DFT results

Compound & Symmetry & System & Functional & Remark & Result & lab value \\
\hline
cobalt nickel phosphide (CoNiP) & P4/nmm, No. 129 & - & GGA-PBEsol & - & elastic constant C33 474.2 GPa; elastic constant C44 91.75 GPa; Poisson's ratio (Hill average) 0.325; longitudinal speed of sound in a polycrystal 6.865 km/s; transverse speed of sound in a polycrystal 3.499 km/s; elastic Debye temperature 532.4 K & - \\
Ti₄Ru₆Bi₂SbAs & Cm, No. 8 & - & r²SCAN & - & lattice constant a 14.29 Å; lattice constant b 4.410 Å; lattice constant c 7.646 Å; density 9.891 g/cm³; mean distance to the nearest neighbour 2.576 Å; β of the conventional cell 100.3 ° & - \\
SrSnO3 & Imma & -1% biaxial strain in the (100) plane & HSE & - & onset of strong absorption (10 per μm) 5.117 eV; reflectance at 589 nm 9.384 %; refractive index at 589 nm 1.883; extinction coefficient at 589 nm 0.000; refractive index at 193 nm 2.076; extinction coefficient at 193 nm 0.230 & - \\
aluminum gallium oxide (Al₃GaO₄) & C2, No. 5 & -1% equibiaxial strain in (001) & HSE12 & - & theoretical band gap 3.50 eV & - \\
lead cadmium sulfide (PbCd₃S₄) & Pm, No. 6 & +2.25% biaxial (001) strain at constant perpendicular cell length & LAK & - & hole mass (harmonic mean over directions) 0.927 m_e; energy relative to the unstrained cell 9.512 meV/atom; mean in-plane stress, positive in tension 2.255 GPa & - \\
CdZn₄SeTe₄ & Cm, No. 8 & - & SevenNet-l3i5 (machine-learned potential) & - & lowest optical phonon at the zone centre (negative if imaginary) 25.01 cm⁻¹ & - \\
full-Heusler Co₂MnGa & - & +3.6% equibiaxial strain in (001) & r²SCAN & - & density of states within about 0.2 eV of the Fermi level 0.697 states/eV per atom; mean Fermi velocity 2.208 10⁵ m/s; spin polarisation near the Fermi level 9.48 %; largest spin moment on one atom 2.908 μB & unstrained Co2MnGa (L21, Fm-3m): ordered moment = 3 μB (for Mn) \\
NaBaAgHfS₄ & P4̄2c, No. 112 & - & r²SCAN & - & formation energy -1.57 eV/atom & - \\
YGe & P63/mmc & started as wurtzite & r²SCAN & - & density 4.237 g/cm³; mean distance to the nearest neighbour 2.875 Å; lattice constant a 5.043 Å; lattice constant c 5.749 Å; shortest distance from Y to another atom 2.875 Å & - \\
Cr-Rh compound CrRh & Amm2, No. 38 & - & DFT-LDA & doubtful: it includes the strain energy of another functional's geometry & formation energy -0.05 eV/atom & - \\
Lu₃SbO₃ & C2/m, No. 12 & - & HISS & - & theoretical smallest direct gap 1.592 eV & - \\
Co-Pt compound CoPt₇ & Fm3̄m, No. 225 & -2% equibiaxial strain in (001) & MEAM (force field) & - & volume 14.5 Å³/atom & - \\
zirconium hafnium oxide (Zr₃HfO₈) & Pmm2, No. 25 & shear strain of +3% between the [100] and [010] directions & GGA-PBEsol & doubtful & hole mass (harmonic mean over directions) 1.120 m_e & - \\
SO₂ (sulfur dioxide) & P2₁, No. 4 & - & QSGW & - & theoretical band gap 7.32 eV & - \\
Ba2YFe3O8 & P4/mmm & -2.25% biaxial strain in the (100) plane, other dimensions held & GGA-PBEsol & - & theoretical band gap 0.00 eV & - \\
Sc-Hf-Co compound Sc₃HfCo₄ & Pmmm, No. 47 & -1.5% equibiaxial strain in (001) & GGA-PBEsol & - & density of states within about 0.2 eV of the Fermi level 0.563 states/eV per atom; spin polarisation near the Fermi level 25.38 %; largest spin moment on one atom 0.434 μB; energy relative to the unstrained cell 5.384 meV/atom; mean in-plane stress, positive in tension -3.548 GPa & - \\
zinc gallium aluminum sulfide (ZnGaAlS₄) & I4̄, No. 82 & at 1 gigapascals & GLLB-SC & - & electron effective mass 0.30 m_e & - \\
Ge2O3H2 & R-3 & - & r2SCAN+D3(BJ) & - & median energy of the optical transitions 10.49 eV & - \\
strontium carbide (Sr₃C) & Cmme, No. 67 & fixed Ba₃C cell & HSE & - & theoretical band gap 0.00 eV & - \\
MgCN₂ (magnesium cyanamide) & R3̄m, No. 166 & uniaxial strain ∥ [0001]: -3%, transverse dimensions constant & rev-vdW-DF2 & - & theoretical band gap 3.91 eV & - \\
CrFe2Al & P4/mmm & - & r²SCAN & - & density of states within about 0.2 eV of the Fermi level 0.987 states/eV per atom; mean Fermi velocity 2.160 10⁵ m/s & - \\
FeCo3Ni3 & R3m & - & GGA-PBEsol & - & lattice constant a 2.446 Å; lattice constant c 42.41 Å; density 9.267 g/cm³; mean distance to the nearest neighbour 2.446 Å & - \\
BaSr2MgP2O & I4mm & - & HSE & - & density 3.856 g/cm³; mean distance to the nearest neighbour 2.479 Å; lattice constant a 4.867 Å; lattice constant c 15.08 Å; mean distance from the P site to its first shell of neighbours 3.357 Å & - \\
Sc₂AsSb & R3̄m, No. 166 & - & r²SCAN & - & density of states within about 0.4 eV of the Fermi level 0.164 states/eV per atom; energy relative to the P4/mmm order -49.25 meV/atom & - \\
sodium silver aluminum chloride (NaAg₂AlCl₆) & R3, No. 146 & +0.8% equibiaxial strain in (101̄0) & r²SCAN & - & volume 22.4 Å³/atom & - \\
Heusler Co₂FeGe & - & - & DFT-LDA & - & bulk modulus 230 GPa & - \\
pyrite platinum pernitride & - & uniaxial strain ∥ [001]: +1.5%, transverse dimensions constant & mTASK & - & electron effective mass 0.46 m_e & - \\
CsKSeF6 & P312 & - & SevenNet-l3i5 (machine-learned potential) & - & formation energy -2.30 eV/atom & - \\
Cr3NbHf2N6 & P3m1 & at 10 GPa & GGA-PBEsol & - & theoretical band gap 0.00 eV & - \\
PdAuAg2Ga6 & P2 & - & SCAN+rVV10 & doubtful: it includes the strain energy of another functional's geometry & formation energy -0.11 eV/atom & - \\
C8H20AuF6N4P & C2/m & at 2 GPa & rVV10 & doubtful & hole mass (harmonic mean over directions) 2.858 m_e & - \\
Mn-Au-Mg compound MnAu₄Mg₃ & I4/mmm, No. 139 & +2.25% equibiaxial strain in (001) & PBEsol+DMFT & - & largest lasting moment of a d shell in the paramagnet 3.684 μB; largest instantaneous moment of a d shell 3.775 μB & - \\